Calculated properties

CaCuSb [F-43m] / DFT (LDA) / average DOS within approximately ±0.4 eV of the Fermi level 0.078 states/eV per atom
Pd4GeSi [P4/mmm] / DFT-PBEsol / E_form -0.57 eV/atom
RuPS [P21/c] / DFT-PBEsol / electron effective mass m* 1.27 m0
Cr4In [I4/m] / PET-OMat-S (machine-learned potential) (remark: not the ground state) / polycrystalline shear modulus in the Voigt-Reuss-Hill approximation 61.44 GPa / Hill-averaged Young's modulus 165.7 GPa / single-crystal elastic constant C11 245.9 GPa / single-crystal elastic constant C12 154.7 GPa / single-crystal elastic constant C13 131.2 GPa / single-crystal elastic constant C33 321.7 GPa
Cs2Pb2AsP [R3m], 2 + 2 superlattice / DFT-PBEsol / hole effective mass (harmonic mean over directions) 0.418 m0
HfTaTeSSe2 [Pm], 1 + 1 superlattice / r²SCAN+rVV10 / E_form -1.13 eV/atom
ordered Zr0.5Ti0.5S [Pmma], 1 + 1 superlattice / DFT-PBEsol / E_form -1.64 eV/atom
CaCoAuSi2 [I-4m2] / DFT-r2SCAN / calculated VBM–CBM gap 0.00 eV